Simulation summary

According to r²SCAN+U, BaAgFeIrO₆ (R3) has a net magnetic moment of 0.0 μB per atom.
According to r²SCAN, Mn₅Co₈Ge₃ (Cmmm) has a density of 8.71 g/cm³, a cohesive energy of 4.34 eV/atom and a states at Fermi level of 0.36 per eV per atom.
According to r²SCAN, MoB2 (P63/mmc) (no spin) has a shear modulus of 236 GPa and a Young's modulus of 558 GPa. In experiments on MoB2 (phase not stated), the Young's modulus is 569 GPa.
According to r²SCAN, LaFeSnH (P4/nmm) has a formation energy of -0.5 eV per atom.
At the r²SCAN+U level, KMnVF₆ (Imma) shows a largest altermagnetic splitting of 0.39 eV, a mean altermagnetic splitting of 0.053 eV and a lead of the best altermagnetic order over the best other of 0.0 meV per magnetic atom.
At the r²SCAN level, Ta4C2N (P-3m1) (no spin) shows a volume of 12 Å³ per atom.
According to r²SCAN+U, with Eu²⁺ and U = 5 eV, EuMg(CO₃)₂ (R3̄) has a position of the lowest empty 4f level by r2SCAN+U of 12.8 eV and a position of the highest filled 4f level by r2SCAN+U of 2.2 eV.
According to r²SCAN, NaGaTe₂ (I4/mcm) has a formation energy of -0.7 eV per atom.
According to r²SCAN, Ni6B2P (P-62m) has a density of 7.91 g/cm³, an energy above competing phases of 73 meV/atom, a cohesive energy of 5.16 eV/atom and a states at Fermi level of 0.41 per eV per atom.
According to GGA-PBE, CuMn₂Cl₆ (C2/m) has a density of 2.69 g/cm³, an energy above competing phases of 13 meV/atom, a cohesive energy of 3.13 eV/atom and a states at Fermi level of 0.75 per eV per atom.
According to r²SCAN+D4, SbHCl₂ (Pnma) has a formation energy of -0.6 eV per atom.
At the HSE level, Fe2O3 (C2/c) shows a largest atomic moment of 4.00 μB, a magnetisation of 0.54 T and a lead of parallel spins over the best other order of -263 meV per magnetic atom. In the lab, Fe2O3 (maghemite (γ)) shows a saturation magnetisation of 0.54 T (298 K). In the lab, Fe2O3 (α, corundum, R-3c) shows an ordered moment of 5 μB (for Fe, approximate, neutron diffraction).
At the r²SCAN level, K₃NaH₄ (Pm3̄m) shows a bulk modulus of 16 GPa.
According to r²SCAN+U, MnO2 (Cmmm) has a formation energy of -1.7 eV per atom. As measured, MnO2 (phase not stated) has a formation enthalpy of -124.5 kcal/mol, or -1.8 eV/atom (298 K, crystalline).
According to r²SCAN+U, Li₂NiF₅ (Immm) has a density of 3.17 g/cm³ and an energy above competing phases of 36 meV/atom.
According to HSE, NaSi₂BO₆ (I4̄) has a theoretical band gap of 6.4 eV.